Calculated properties

compound; space group; case; method; remark; result; measured
Ga2PAs; P3m1; -; GFN1-xTB (tight binding); -; "Hill shear modulus 34.14 GPa; Hill Young's modulus EH 86.79 GPa; elastic stiffness constant C11 113.1 GPa; elastic stiffness constant C12 44.75 GPa; elastic stiffness constant C13 29.96 GPa; elastic stiffness constant C33 132.9 GPa"; -
hexagonal KS; P-62m; -; DFT-PBEsol; -; total (electronic + ionic) dielectric constant 5.8; -
monoclinic Cd2SSe; Cm; -; HSE06@PBE; -; calculated minimum direct band gap 1.689 eV; -
CsCl-type YMg; -; -; DFT-PBEsol; -; bulk modulus K 43 GPa; bulk modulus 42 GPa (Voigt average from measured stiffnesses)
trigonal HgMgS2; P3m1; -; DFT (LDA); -; "reciprocal of the direction-averaged inverse hole effective mass 0.281 m_e; Hill shear modulus 12.63 GPa; Hill Young's modulus EH 35.68 GPa; elastic stiffness constant C11 92.40 GPa; elastic stiffness constant C12 65.35 GPa"; -
orthorhombic Al3PAsSb; Imm2; -; DFT-PBE; -; reciprocal of the direction-averaged inverse hole effective mass 0.236 m_e; -
Ca3SSe2; P-6m2; -; DFT-PBE; -; bulk modulus K 50 GPa; -
monoclinic FeCrSi2; P2_1; -; DFT-PBEsol; -; magnetic moment per atom 0.16 Bohr magnetons per atom; -
cubic ZrTaF6; Fm-3m; -; MACE-MPA-0 (machine-learned potential); -; maximum zone-centre vibrational frequency of the computational cell 367.2 cm^-1; -
tetragonal ReWMo2O12; I4mm; -1.2% strain applied along the [001] axis; DFT-PBEsol; -; volume per atom 13.6 Å3/atom; -
hexagonal close-packed Ir; -; P = 15 GPa; DFT (r2SCAN); without LO-TO splitting; highest optical phonon frequency at Γ 221 cm^-1; -
AuCu3-type ScIn3; -; -; DFT-PBE; doubtful; mean Fermi velocity ⟨vF⟩ 6.092 10⁵ m/s; -